Simulation summary

Calculations on cubic Al4N3P (P-43m, #215) with AK13 yield a hole effective mass mh* harmonically averaged over directions of 0.724 m_0. With r2SCAN, we obtain for tetragonal RbMg4P2Bi (P4/mmm, #123) (remark: doubtful) a hole effective mass mh* harmonically averaged over directions of 0.410 m_0. With EV93, we obtain for trigonal AlSc2F9 (P-3m1, #164) (remark: doubtful) a hole effective mass mh* harmonically averaged over directions of 3.343 m_0. With PBEsol, we obtain for trigonal Rb2KCsTe2 (P-3m1, #164) a hole effective mass mh* harmonically averaged over directions of 0.478 m_0, a Voigt–Reuss–Hill shear modulus of 6.01 GPa, a VRH-averaged elastic modulus E of 15.75 GPa, a C11 of 28.53 GPa and a C12 of 19.54 GPa. Calculations on rhombohedral Cu2TeI6 (R-3, #148) with r2SCAN+rVV10 (remark: doubtful) yield a hole effective mass mh* harmonically averaged over directions of 0.621 m_0. With MS1, we obtain for monoclinic SnAlNaTe2Se2 (C2, #5) (remark: doubtful) a hole effective mass mh* harmonically averaged over directions of 1.567 m_0. With WC, we obtain for magnesite (magnesium carbonate) (-1.5% biaxial strain parallel to (0001)) a hole effective mass mh* harmonically averaged over directions of 2.815 m_0, a total energy per atom referenced to zero strain of 3.781 meV per atom and an average in-plane normal stress (+ tensile, − compressive) of -4.389 GPa. Calculations on trigonal Ag2AsGaO4 (P-3m1, #164) with PBEsol (remark: doubtful) yield a hole effective mass mh* harmonically averaged over directions of 2.636 m_0. Calculations on MgTiRhAl (F-43m) with TM yield a hole effective mass mh* harmonically averaged over directions of 1.030 m_0. Calculations on monoclinic Zn3Pb3Te5Se (Cm, #8) with r2SCAN+rVV10 yield a hole effective mass mh* harmonically averaged over directions of 0.334 m_0, a Voigt–Reuss–Hill shear modulus of 12.47 GPa, a VRH-averaged elastic modulus E of 31.84 GPa, a highest Γ-point phonon frequency of the simulation cell of 243.6 cm⁻¹, a ΔE_mix vs. R3m PbZnSe2 and R3m PbZnTe2 of -4.239 meV per atom and a Poisson's ratio (Hill) of 0.277. With optB88-vdW, we obtain for orthorhombic SnGeSeTe (Pmc2_1, #26) a hole effective mass mh* harmonically averaged over directions of 0.693 m_0, a Voigt–Reuss–Hill shear modulus of 13.07 GPa, a VRH-averaged elastic modulus E of 32.79 GPa and a Poisson's ratio (Hill) of 0.255. Calculations on orthorhombic Ga2Al2As3Bi (Fmm2, #42) with r2SCAN yield a hole effective mass mh* harmonically averaged over directions of 0.129 m_0. With PBEsol, we obtain for tetragonal GaGe2P (I-42d, #122) a hole effective mass mh* harmonically averaged over directions of 0.076 m_0, a Voigt–Reuss–Hill shear modulus of 46.26 GPa, a VRH-averaged elastic modulus E of 113.5 GPa, a C11 of 113.8 GPa and a C12 of 48.36 GPa. With r2SCAN+rVV10, we obtain for trigonal AlPGeS (P3m1, #156) a hole effective mass mh* harmonically averaged over directions of 0.453 m_0. Calculations on monoclinic Nb2TaSe6H3 (Cm, #8) with r2SCAN+D3(BJ) yield a hole effective mass mh* harmonically averaged over directions of 1.023 m_0, a highest Γ-point phonon frequency of the simulation cell of 1283 cm⁻¹ and a ΔE_mix vs. R3m TaSe2H and R3m NbSe2H of -0.736 meV per atom. Calculations on ScPdAs (F-43m) with LDA (VWN) yield a hole effective mass mh* harmonically averaged over directions of 0.182 m_0. Calculations on tetragonal K2GeCl6 (I4/m, #87) with r2SCAN (remark: doubtful) yield a hole effective mass mh* harmonically averaged over directions of 1.557 m_0. Calculations on orthorhombic Lu2PbO4 (Cmcm, #63) with r2SCAN+rVV10 yield a hole effective mass mh* harmonically averaged over directions of 0.946 m_0. Calculations on tetragonal GaAgMg2S4 (I-42m, #121) with r2SCAN yield a hole effective mass mh* harmonically averaged over directions of 1.989 m_0. Calculations on trigonal TlCaO6Br (P312, #149) with r2SCAN (remark: doubtful) yield a hole effective mass mh* harmonically averaged over directions of 4.043 m_0. With r2SCAN, we obtain for trigonal Tl2Al2OSe3 (P3m1, #156) a hole effective mass mh* harmonically averaged over directions of 0.663 m_0. Calculations on trigonal ordered InP0.75As0.25 (P3m1, #156) with PBEsol (remark: doubtful: the gap is so narrow that the bands may be inverted) yield a hole effective mass mh* harmonically averaged over directions of 0.081 m_0. With LDA, we obtain for cubic PbOsNbLi (F-43m, #216) a hole effective mass mh* harmonically averaged over directions of 0.474 m_0, a Voigt–Reuss–Hill shear modulus of 60.29 GPa, a VRH-averaged elastic modulus E of 162.3 GPa, a C11 of 231.4 GPa and a C12 of 148.4 GPa. With BEEF-vdW, we obtain for CsTlCu2Br2Cl2 (C2) a hole effective mass mh* harmonically averaged over directions of 2.650 m_0. With r2SCAN+D3(BJ), we obtain for HfSnPt2Se8 (P2/m) a hole effective mass mh* harmonically averaged over directions of 0.488 m_0. With r2SCAN, we obtain for rhombohedral Sc3Gd3TeO12 (R3, #146) a hole effective mass mh* harmonically averaged over directions of 2.410 m_0, a Voigt–Reuss–Hill shear modulus of 72.97 GPa, a VRH-averaged elastic modulus E of 189.1 GPa, a highest Γ-point phonon frequency of the simulation cell of 725.2 cm⁻¹, a highest spin moment of any atom of 6.895 μ_B and a ΔE_mix vs. R-3 Gd6TeO12 and R-3 Sc6TeO12 of 25.34 meV per atom. With r2SCAN, we obtain for monoclinic HfCu2Ba2S5 (C2/m, #12) a hole effective mass mh* harmonically averaged over directions of 0.627 m_0. Calculations on triclinic InCu2BTe2Se2 (P1, #1) with PBEsol yield a hole effective mass mh* harmonically averaged over directions of 0.182 m_0, a Voigt–Reuss–Hill shear modulus of 29.00 GPa, a VRH-averaged elastic modulus E of 76.24 GPa, a highest Γ-point phonon frequency of the simulation cell of 521.0 cm⁻¹, a ΔE_mix vs. I-4 Cu2InBSe4 and I-4 Cu2InBTe4 of 11.92 meV per atom and a Poisson's ratio (Hill) of 0.315. Calculations on tetragonal sodium hexachlorozirconate (I4/m, #87) with PBEsol (remark: doubtful) yield a hole effective mass mh* harmonically averaged over directions of 2.122 m_0. With r2SCAN, we obtain for monoclinic Mg3GeC2N6 (C2/m, #12) a hole effective mass mh* harmonically averaged over directions of 1.085 m_0 and a highest Γ-point phonon frequency of the simulation cell of 2094 cm⁻¹. Calculations on tetragonal InCuSiS4 (I-4, #82) with r2SCAN (remark: doubtful: two programs disagree under PBEsol) yield a hole effective mass mh* harmonically averaged over directions of 1.254 m_0. Calculations on Ag2PAsO6 (P-1) with PBEsol (remark: doubtful) yield a hole effective mass mh* harmonically averaged over directions of 2.709 m_0.